First-principles data

| Crystal | Space group | Functional | Result |
|---|---|---|---|
| GeP2 (germanium diphosphide) | #62 | r2SCAN | bulk modulus 23 GPa |
| CmOI | #59 | r2SCAN+rVV10 | volume 28 Å³ per atom |
| CeTaC2 | #166 | r2SCAN | formation energy -0.5 eV per atom |
| Ba3Ge2 | #148 | r2SCAN | volume 40 Å³ per atom |
| K6MnGa3O8(OH)4F2 | P1 | r2SCAN | density 2.96 g/cm³; energy above competing phases 46 meV/atom; cohesive energy 4.05 eV/atom |
| Ta4CuC | #8 | r2SCAN | formation energy -0.3 eV per atom |
| Zr6SnSi2 | #190 | r2SCAN | density 6.38 g/cm³; energy above competing phases 48 meV/atom; cohesive energy 5.90 eV/atom; states at Fermi level 0.39 per eV per atom |
| KNaMoO4 | #156 | HSE06 | net magnetic moment 0.0 μB per atom |